Simulation summary

compound & case & theory & remark & ⁷¹Ga C_Q [MHz] \\
\hline
a-InGaZnO₄ obtained at a quenching rate of 270 K ps⁻¹ & Ga atom (bonded to 4 O at 1.79 to 1.87 Å), quenched structure 4, no defects & r2SCAN with semicore states & such values missed their lab check; a learned potential made the glass & -18.8 \\